Computed values

Nb2ZnPb3O9 in Cm was studied in r2SCAN meta-GGA, where its crystallographic density Dx equals 8.25 g cm⁻³, its formation energy with respect to competing phases equals 32 meV/atom and its cohesive energy (E_coh) equals 5.31 eV/atom. cubic perovskite HgCsF3 was studied in r²SCAN+rVV10, where its crystallographic density Dx equals 6.86 g cm⁻³, its formation energy with respect to competing phases equals -14 meV/atom and its cohesive energy (E_coh) equals 3.06 eV/atom. Sc2LaSi4 in Immm was studied in r2SCAN meta-GGA, where its crystallographic density Dx equals 4.12 g cm⁻³, its formation energy with respect to competing phases equals 35 meV/atom, its cohesive energy (E_coh) equals 5.14 eV/atom and its Fermi-level density of states equals 0.41 per eV per atom. Within r2SCAN meta-GGA, MnN in P63/mmc is found to have a crystallographic density Dx of 5.33 g cm⁻³, a formation energy with respect to competing phases of 11 meV/atom, a cohesive energy (E_coh) of 4.59 eV/atom and a Fermi-level density of states of 0.26 per eV per atom. Within r²SCAN+rVV10, YGa3N4 in Cm is found to have a crystallographic density Dx of 5.70 g cm⁻³, a formation energy with respect to competing phases of 229 meV/atom and a cohesive energy (E_coh) of 4.89 eV/atom. Within r2SCAN meta-GGA, LiMoO6P in Pna21 is found to have a crystallographic density Dx of 3.95 g cm⁻³, a formation energy with respect to competing phases of 31 meV/atom and a cohesive energy (E_coh) of 5.34 eV/atom. Within r2SCAN meta-GGA, Co2MnY2 in Immm is found to have a crystallographic density Dx of 6.18 g cm⁻³, a formation energy with respect to competing phases of 57 meV/atom, a cohesive energy (E_coh) of 4.27 eV/atom and a Fermi-level density of states of 0.50 per eV per atom. Within r2SCAN meta-GGA, Ga2Zr4S in Pbam is found to have a crystallographic density Dx of 6.13 g cm⁻³, a formation energy with respect to competing phases of 233 meV/atom, a cohesive energy (E_coh) of 5.24 eV/atom and a Fermi-level density of states of 0.78 per eV per atom. Within r2SCAN meta-GGA, TiPb3O6 in C2/m is found to have a crystallographic density Dx of 9.40 g cm⁻³, a formation energy with respect to competing phases of 66 meV/atom and a cohesive energy (E_coh) of 4.78 eV/atom. Within r2SCAN meta-GGA, In5Rh2 in C2/m is found to have a crystallographic density Dx of 9.10 g cm⁻³, a formation energy with respect to competing phases of 57 meV/atom, a cohesive energy (E_coh) of 3.62 eV/atom and a Fermi-level density of states of 0.28 per eV per atom. Within r2SCAN meta-GGA, Pu6NpO12 in R-3 is found to have a crystallographic density Dx of 10.92 g cm⁻³, a formation energy with respect to competing phases of -9 meV/atom, a cohesive energy (E_coh) of 6.59 eV/atom and a Fermi-level density of states of 1.11 per eV per atom. Within revTPSS, Ag5Ba6 in Immm is found to have a crystallographic density Dx of 5.76 g cm⁻³ and a Fermi-level density of states of 0.99 per eV per atom. Zn9Cu2La in I41/amd was studied in r2SCAN meta-GGA, where its crystallographic density Dx equals 7.74 g cm⁻³, its formation energy with respect to competing phases equals -25 meV/atom, its cohesive energy (E_coh) equals 2.37 eV/atom and its Fermi-level density of states equals 0.23 per eV per atom. Within r2SCAN meta-GGA, Ca26SrF54 in Fm-3m is found to have a crystallographic density Dx of 3.28 g cm⁻³, a formation energy with respect to competing phases of 2 meV/atom and a cohesive energy (E_coh) of 5.51 eV/atom. Within r2SCAN meta-GGA, CoNd2BaO5 in Immm is found to have a crystallographic density Dx of 6.98 g cm⁻³ and a formation energy with respect to competing phases of -22 meV/atom. In3PdSr2 in Cm was studied in r2SCAN meta-GGA, where its crystallographic density Dx equals 6.26 g cm⁻³, its formation energy with respect to competing phases equals 23 meV/atom, its cohesive energy (E_coh) equals 3.13 eV/atom and its Fermi-level density of states equals 0.31 per eV per atom. Dy2Cu2Sn in P4/mbm was studied in r2SCAN meta-GGA, where its crystallographic density Dx equals 9.18 g cm⁻³, its formation energy with respect to competing phases equals 31 meV/atom and its Fermi-level density of states equals 0.46 per eV per atom. Th3SrAs4 in Pmmm was studied in r²SCAN+rVV10, where its crystallographic density Dx equals 8.12 g cm⁻³, its formation energy with respect to competing phases equals 10 meV/atom, its cohesive energy (E_coh) equals 5.75 eV/atom and its Fermi-level density of states equals 0.35 per eV per atom. Within r2SCAN meta-GGA, GaMn6ScGe5 in P-6m2 is found to have a crystallographic density Dx of 7.21 g cm⁻³, a formation energy with respect to competing phases of 19 meV/atom, a cohesive energy (E_coh) of 3.79 eV/atom and a Fermi-level density of states of 0.38 per eV per atom. Co8LaSi5 in Cm (no spin) was studied in r2SCAN meta-GGA, where its crystallographic density Dx equals 7.36 g cm⁻³, its cohesive energy (E_coh) equals 5.02 eV/atom and its Fermi-level density of states equals 0.825 per eV per atom. Ga9Pt2Ho3 in Immm was studied in r2SCAN meta-GGA, where its crystallographic density Dx equals 9.95 g cm⁻³, its formation energy with respect to competing phases equals 15 meV/atom and its Fermi-level density of states equals 0.27 per eV per atom. ZrAsTe in Immm was studied in r²SCAN+rVV10, where its crystallographic density Dx equals 6.83 g cm⁻³, its formation energy with respect to competing phases equals -13 meV/atom, its cohesive energy (E_coh) equals 4.87 eV/atom and its Fermi-level density of states equals 0.12 per eV per atom. Within r2SCAN meta-GGA, YMn7O12 in Im-3 is found to have a crystallographic density Dx of 5.45 g cm⁻³, a formation energy with respect to competing phases of 45 meV/atom, a cohesive energy (E_coh) of 5.34 eV/atom and a Fermi-level density of states of 0.16 per eV per atom. Within r²SCAN+rVV10, stannite CdAg2GeSe4 in I-42m is found to have a crystallographic density Dx of 5.71 g cm⁻³, a formation energy with respect to competing phases of 20 meV/atom and a cohesive energy (E_coh) of 3.14 eV/atom.